* NiAl(110) with a terrace Br coverage of 4.3 nm⁻², etch step *NiBr + *Br → NiBr2(g) (the Ni is an adatom, and takes Br from the terrace), cell area 0.92 nm²: RPBE//r²SCAN+rVV10 (remark: not checked against measurements) reaction energy (to the adsorbed product in its lowest form found) -0.14 eV
* C (carbon) (Fd-3m), nitrogen at an interstitial site, N↑ − N↓ equivalent to 0 μB at q = +1 and 1 μB at q = 0: r²SCAN + one-dimensional multiphonon theory with HSE06 coupling (remark: such values missed their lab check badly, and real capture can be far faster) direct multiphonon capture cross-section at 300 K (hole capture at charge 0) 3.2e-15 cm²
* HfF4(100), ligand transfer F* + HCOOH → HCOO* + HF, which hands HCOO to a top Hf atom (originally bonded to 6 F), cell area 1.52 nm²: r²SCAN+rVV10 zero-point correction to the activation barrier (from the adsorbed state) -0.09 eV, zero-point correction to the transition-state energy (relative to the separated reactants) -0.01 eV, zero-point correction to the adsorption energy before reaction 0.08 eV
* ALD surface step BH3* + I* → BH2* + HI* on Mo(110) with 6.2 nm⁻² of preadsorbed I, A = 1.12 nm²: harmonic transition-state theory on r²SCAN+rVV10//rev-vdW-DF2 (remark: the same calculation in rev-vdW-DF2 missed its lab check on clean surfaces' barriers; the barrier may be too high, as the path starts above the reactants' lowest state) log10 of the forward rate constant in s⁻¹ (200 °C, per site at unit coverages) -7.9, log10 of the forward rate constant in s⁻¹ (300 °C, per site at unit coverages) -4.0, log10 of the forward rate constant in s⁻¹ (400 °C, per site at unit coverages) -1.3, log10 of the backward rate constant in s⁻¹ (300 °C, per site at unit coverages) 10.9
* cubic yttrium(III) oxide (Ia-3), vacancy–nitrogen complex (V_O–N_O), charge state 0, C1 symmetry: RPBE at r²SCAN's lattice mean distance from N to 4 Y neighbours (for the defect's N) 2.244 Å
* N substituting for O near the a-Al2O3/a-InGaZn4O7 interface, site in the amorphous Al2O3 film, 0.3 Å off interface 1, bonds to 1 aluminum, 1 gallium and 2 zinc: HSE06 hybrid DFT (remark: one site in one model; includes a wider rearrangement of the stack; not converged with the cell's size; this method missed its lab check; includes rebonding) vertical level above valence band of amorphous InGaZn4O7 (charge +2 to +1) 2.76 eV, relaxation energy after the vertical transition (charge +2 to +1) 1.51 eV, mass-weighted displacement ΔQ between the charge states (+2/+1) 14.4 amu^½ Å
* one Zn adatom at the A step of Re(0001), the step with a square microfacet: transition-state theory on PBEsol with r²SCAN+rVV10's prefactor (remark: the same calculation in r2SCAN+rVV10 missed its lab check on barriers; the prefactor is assumed, and may be tenfold off) rate per path of descending the step by exchange (25 °C) 0.0039 s⁻¹, rate per path of descending the step by exchange (100 °C) 3.5 s⁻¹, rate per path of descending the step by exchange (250 °C) 8300 s⁻¹, rate per path of descending the step by exchange (400 °C) 610000 s⁻¹
* TiSi2 (titanium disilicide) (Fddd), chromium atoms randomly occupying titanium lattice sites, concentration 9% on the titanium sublattice, 2.9 per 100 sites overall, frozen ions, orientationally averaged: LDA + Kubo-Greenwood on PBEsol geometries (remark: the extrapolation to zero broadening is over 20% unsure) residual resistivity 28.5 μΩ cm, residual resistivity per defect concentration 10 μΩ cm per % of sites
* baddeleyite-type hafnium dioxide, sulfur–carbon complex (S_O–C_O), charge -1, spin 1/2, on the O site with 4 Hf at a mean 2.20 Å and the O site with 3 Hf at a mean 2.08 Å, about C1 symmetry, nucleus: Hf with 5 O at 2.04 to 2.35 Å, 1 C at 2.17 Å and 1 S at 2.54 Å, 2.17 Å from the atom with the most spin: PBEsol on HSE06 geometries (remark: this charge is never the stable one; the isotropic part lacks core polarization) isotropic ¹⁷⁷Hf hyperfine coupling a -14.6 MHz, axial ¹⁷⁷Hf hyperfine coupling b (A∥ = a + 2b) 1.92 MHz
* CH2CH2I adsorbed on Rh(111) precovered with 9.9 CO per nm², 1.01 nm² cell: rev-vdW-DF2 (remark: this method missed its lab check on clean surfaces) formation energy (against CH4(g), HI(g) and H2(g)) 1.50 eV
* InP (indium monophosphide), hydrogen–beryllium complex (H_i–Be_In), charge 0, atom: P with 1 H at 1.42 Å and 3 In at 2.57 Å, 1.4 Å from the defect: HSE06 ΔSCF on r²SCAN geometries (remark: such values missed their lab check, which had only other elements; one k-point can split like atoms by about 0.3 eV) core-level P 2p binding-energy shift (relative to the perfect crystal) 0.60 eV
* second transition state in the aqueous cleavage of the Si-N bond of SiF2-NH in the ring SiF2NH(SiH2NH) (a cluster model of silicon nitride) by HF with H3O⁺, 3 further explicit waters, etchant at 1 mol/L, its parts already together, associative path; at this point: Si-N breaks: ωB97M-V/SMD//B3LYP-D4 (remark: a structure keeps a stray imaginary mode) Si-N Wiberg bond order (bond to the leaving group) 0.17, intrinsic atomic orbital charge on the central Si 2.02 e, intrinsic atomic orbital charge on the leaving N -1.00 e